Computed values

## AlBeNa$_{3}$Si$_{2}$O$_{8}$(001) slab [P2$_{1}$2$_{1}$2], BeO$_{2}$-terminated, with 2 Na beneath, from the bulk band edges
DFT (r2SCAN) results
ionization potential (IP): 6.2 eV

## dolomite calcium magnesium dicarbonate [R-3], F substituting for O
r2SCAN with HSE06 band edges results
no. of unpaired electrons for defect charge +1: 0.00
no. of unpaired electrons for defect charge 0: 1
no. of unpaired electrons for defect charge -1: 0.00

## aragonite calcium carbonate [Pnma], interstitial H atom
hybrid DFT (HSE06) results
trap level E$_{t}$ − E$_{v}$ (+/-): 3.74 eV
trap depth E$_{c}$ − E$_{t}$ (+/-): 2.47 eV

## InFe$_{2}$CuSe$_{4}$(112) slab [I-42m], CuFe$_{2}$In-terminated, with Se beneath, from the bulk band edges
DFT (r2SCAN) results
ionization potential (IP): 4.2 eV

## InBi$_{3}$S$_{6}$(010) slab [Cmc2$_{1}$], terminated by 2 S, with S and 3 Bi beneath, from the bulk band edges
hybrid DFT (HSE06) results
CBM depth below vacuum: 4.5 eV

## CoMnB$_{3}$(001) slab [Cmcm], CoMnB3-terminated, with CoMnB3 beneath
DFT (r2SCAN) results
E$_{vac}$ − E$_{F}$: 5.2 eV

## Nb$_{0.25}$Au$_{0.75}$ [Im-3m], chemically disordered alloy
DFT (r2SCAN) results
remark: The cell didn't keep the structure that is given, since it was strained by 20%, so its values are those of a distorted form
formation energy from the elements: 0.0 eV/atom

## TeO1.25S0.75 [P41212], random alloy
DFT (r2SCAN) results
remark: The cell didn't keep the structure that is given, since its atoms moved up to 1.7 Å from their sites and it was strained by 5%, so its values are those of a distorted form
enthalpy of mixing: 76.6 meV/atom
interaction parameter of mixing Ω$_{mix}$: 0.490 eV per shared site
crystal density: 4.58 g/cc
(V − V$_{Vegard}$)/V$_{Vegard}$: 8.6 %